DFT results

a-SiO2 slab with a surface OH concentration of 4.1 per nm², reaction O-H* + SiMe4 → O-SiMe3* + CH4 (first ligand exchange), 1.45 nm² surface cell by HSE06-D3(BJ)//r²SCAN+rVV10 with a ωB97M-V cluster correction (remark: r2SCAN+rVV10 missed its lab check on barriers; one patch of a glass that a learned potential made; the reference surface relaxed to a lower form) → Ea as the largest rise from a minimum to a saddle point 1.67 eV, transition-state energy relative to the separated reactants 0.98 eV, reverse barrier, largest rise from a minimum to a saddle 2.81 eV, effective barrier with desorption included (largest climb from any state to a later one along the reaction path) 1.67 eV